Crystal, Space group, Case, Method, Result
Hf2RuPb, P4/nmm, (001) surface, r2SCAN, surface energy 0.19 J/m2
OsMoB2(013) surface, Imm2, -, PBEsol, surface energy 3.37 J/m2
Al3CdSb3Te, Pmm2, -, HSE06, computed least direct gap 1.62 eV; computed band gap with spin-orbit coupling 1.31 eV
Co2GeSe, Pmc21, -, r²SCAN+rVV10, energy of formation -0.10 eV/atom
Mg6ZnAlSbTe7, Pma2, -, r²SCAN+rVV10, volume 32.1 Å³/atom
Ag3PrSe3, P-31m, -, r²SCAN+rVV10, shear modulus 20 GPa; Young's modulus 52 GPa
VAgF6, P21/c, -, r2SCAN, energy of formation -2.55 eV/atom
Al2Ru2Ta(001) surface, I4/mmm, -, the study of adsorption in HSE06 (starting from r²SCAN's structures), adsorption energy of H by HSE06 -0.62 eV; adsorption energy of CO by HSE06 -1.44 eV; adsorption energy of H less that of CO by HSE06 0.82 eV
Ag2RbSe2, I4/mmm, slab: large, r2SCAN, adsorption energy of OH by r2SCAN 0.95 eV
GaIr2, Pm, "V_{Ir} (q = 0), Ir-rich", r2SCAN, defect formation energy 0.90 eV
SnIrRhTe, Pmn21, -, r²SCAN+rVV10, density 11.99 g/cm³; energy above competing phases 151 meV/atom; cohesive energy 5.11 eV/atom; states at Fermi level 0.42 per eV per atom
Sn2Ir3Lu, P6mm, -, r2SCAN, computed band gap 0.00 eV
Y3Pd3Ga8, Immm, -, r2SCAN, bulk modulus 102 GPa
RhIr3GaGe3, Pm, -, PBEsol, density 13.04 g/cm³; states at Fermi level 0.51 per eV per atom
GaFe2MnO6, P-1, -, r²SCAN+U, volume 10.1 Å³/atom
GaTaZr2, Fm-3m, -, r2SCAN, volume 19.6 Å³/atom